crystal & space group & system & theory & remark & result \\
\hline
wurtzite-stannite SnHgAg2Se4 & - & Te at infinite dilution & r2SCAN+rVV10 & it replaces Se & solution energy at the solubility limit 0.14 eV; solute-induced volume change 9.3 Å³ per solute atom \\
triclinic C10H12Br10S8 & #2 & (010) face, 2 H termination above S, from the bulk band edges & r2SCAN+rVV10 & - & CBM depth below vacuum 4.35 eV \\
monoclinic Sn3Ba2O8 & #12 & (100) face, Ba termination above O & r2SCAN meta-GGA & - & outward displacement of the outermost Ba atoms relative to the slab centre -0.26 Å \\
BaLaAgSe2S & Cmcm & (011) surface, ending in Ag over Se, from the bulk band edges & HSE06 hybrid DFT & - & E_vac − E_VBM 5.93 eV \\
monoclinic vanadium ditelluride (VTe2) & #12 & (001) face, Te termination above V & r2SCAN+rVV10 & - & work of cleavage 24.8 meV Å⁻²; directionally averaged tensile surface stress 0.8 N/m \\
Ta3Ge & P42/n & (001) surface, ending in Ge (out of TaGe) over Ta (out of TaGe) and Ta & r2SCAN meta-GGA & - & surface energy 2.57 J m-2 \\
tetragonal Au3BaGe & #129 & (100) face, half a plane of BaAuGe termination above 2 Au & r2SCAN meta-GGA & - & surface energy 0.63 J m-2 \\
tetragonal SnInMg2Ba & #129 & (100) face, SnInMg2Ba termination above SnInMg2Ba & r2SCAN meta-GGA & - & directionally averaged tensile surface stress 0.8 N/m \\